Computed values

## EuAu2Si2 in I4/mmm, (001) surface, ending in half a plane of Eu over Si
r2SCAN results
surface energy: 1.42 J/m2

## hexagonal SrInAsO in P63mc, hexagonal, (11-20) surface plane, SrInAsO-terminated, with SrInAsO beneath
r2SCAN results
surface energy: 0.71 J/m2

## kagome-staircase nickel orthovanadate, (110) surface plane, O-terminated, with half a plane of O and NiVO beneath
r²SCAN+U results
surface energy: 1.07 J/m2

## hexagonal CaAuP in P63/mmc, hexagonal, (10-10) surface plane, terminated by half a plane of Ca, with AuP beneath
r2SCAN results
surface energy: 1.18 J/m2

## O3-type sodium titanium disulfide, (10-14) surface plane, S-terminated, with NaTi beneath
r2SCAN results
surface energy: 0.37 J/m2

## cubic Bi12NiO20 in I23, cubic, (110) surface plane, terminated by half a plane of Bi, with 3 O beneath
r2SCAN results
surface energy: 0.51 J/m2

## tetragonal In2TeS4 in I4/m, tetragonal, (100) surface plane, terminated by 2 S, with In2Te beneath
r²SCAN+rVV10 results
surface energy: 0.39 J/m2

## cubic Zn2Ge3O8 in P4332, cubic, (210) surface plane, terminated by O (out of 4 O), with O, half a plane of Zn, Ge2O3, 3 O (out of 4 O) and 2 Zn beneath
r2SCAN results
surface energy: 1.24 J/m2

## orthorhombic germanium monosulfide, (001) surface plane, S-terminated, with Ge beneath
r²SCAN+rVV10 results
surface energy: 0.53 J/m2

## orthorhombic MnU2N3 in Immm, orthorhombic, (011) surface plane, terminated by half a plane of Mn, with N beneath
r2SCAN results
surface energy: 1.84 J/m2

## orthorhombic LaBiAl2O6 in Imm2, orthorhombic, (110) surface plane, terminated by Bi0.5O1.5 (out of BiO2), with Al beneath
r2SCAN results
surface energy: 1.34 J/m2

## tetragonal MgSn3Te4 in P4/mmm, tetragonal, (110) surface plane, MgSn3Te4-terminated, with MgSn3Te4 beneath
r²SCAN+rVV10 results
surface energy: 0.31 J/m2

## triclinic C24H26Cd2N4O10 in P-1, triclinic, (010) surface plane, terminated by H (out of HO), with H (out of CH2O2), CH (out of CH2), H (out of CH2), Cd, CHO2 (out of CH2O2), O (out of HO) and HN beneath
r²SCAN+rVV10 results
surface energy: 0.45 J/m2

## tetragonal dimanganese arsenide (Mn2As) in P4/nmm, tetragonal, (001) surface plane, Mn-terminated, with As beneath
r2SCAN results
surface energy: 0.76 J/m2

## orthorhombic Y3Co in Pnma, orthorhombic, (001) surface plane, Co-terminated, with Y beneath
r2SCAN results
surface energy: 1.15 J/m2

## hexagonal Ce2CoSi3 in P6/mmm, hexagonal, (10-10) surface plane, terminated by half a plane of Ce, with 2 Si beneath
r2SCAN results
surface energy: 1.65 J/m2

## tetragonal YPdPt2 in P4/mmm, tetragonal, (111) surface plane, YPdPt2-terminated, with YPdPt2 beneath
r2SCAN results
surface energy: 1.63 J/m2

## cubic ZrHg3 in Pm-3m, cubic, (110) surface plane, terminated by half a plane of Hg, with ZrHg beneath
r2SCAN results
surface energy: 0.99 J/m2

## Li3HoSb2 in P-3m1, (01-11) surface, ending in half a plane of Li over Li and Sb
r2SCAN results
surface energy: 0.55 J/m2

## cubic Ca6NbO8 in Fm-3m, cubic, (111) surface plane, terminated by half a plane of Ca, with O beneath
r2SCAN results
surface energy: 0.96 J/m2

## Ba2Mn2As2O in C2/m, (20-1) surface, ending in As over Mn
r2SCAN results
surface energy: 0.95 J/m2

## rhombohedral Hf2GaC in R-3m, rhombohedral, (10-11) surface plane, terminated by half a plane of Ga, with Hf beneath
r2SCAN results
surface energy: 2.30 J/m2

## orthorhombic calcium magnesium silicide (CaMgSi) in Pnma, orthorhombic, (100) surface plane, Ca-terminated, with Mg beneath
r2SCAN results
surface energy: 0.91 J/m2

## cubic ScPt2In in Fm-3m, cubic, (111) surface plane, terminated by half a plane of In, with Pt beneath
r2SCAN results
surface energy: 1.36 J/m2